First-principles data

Q: What does DFT-PBE give for hydrogen at 480 °C in tungsten with 11 vacancies per million lattice sites?
A: The hopping barrier is 0.159 eV and the binding energy to the trap is 1.29 eV.